Computed values

Q: What does r2SCAN meta-GGA give for Ca2BeSi2O7 [P-421m]?
A: The largest coupling of a longitudinal thickness vibration is 1.2 %, the largest longitudinal piezoelectric strain coefficient is 4.1 pC/N, the largest longitudinal piezoelectric stress coefficient is 0.43 C/m², the largest transverse coefficient e31,f of a clamped film is 0.59 C/m², the largest longitudinal piezoelectric voltage coefficient is 53.8 mV m/N and the largest harvesting figure e31,f²/ε is 4.6 GPa.

Q: What does r2SCAN+rVV10, with PBEsol+U's ε∞ give for orthorhombic Cd₃MnTe₄ [Pmm2]?
A: The largest coupling of a longitudinal thickness vibration is 0.2 %, the largest longitudinal piezoelectric voltage coefficient is 28.7 mV m/N, the largest harvesting figure e31,f²/ε is 0.1 GPa and the largest coupling of a shear thickness vibration is 0.4 %.

Q: What does r2SCAN meta-GGA give for monoclinic Ga₂Te₃ [Cc]?
A: The largest coupling of a longitudinal thickness vibration is 0.4 %, the largest longitudinal piezoelectric strain coefficient is 3.1 pC/N, the largest longitudinal piezoelectric stress coefficient is 0.15 C/m², the largest transverse coefficient e31,f of a clamped film is 0.14 C/m², the largest longitudinal piezoelectric voltage coefficient is 29.3 mV m/N and the largest harvesting figure e31,f²/ε is 0.2 GPa.

Task: estimate the r2SCAN meta-GGA result for orthorhombic BeHg₂Te₃ [Imm2].
Answer: largest coupling of a longitudinal thickness vibration 0.1 %, largest longitudinal piezoelectric strain coefficient 3.0 pC/N, largest longitudinal piezoelectric stress coefficient 0.14 C/m², largest transverse coefficient e31,f of a clamped film 0.20 C/m², largest longitudinal piezoelectric voltage coefficient 19.5 mV m/N and largest harvesting figure e31,f²/ε 0.3 GPa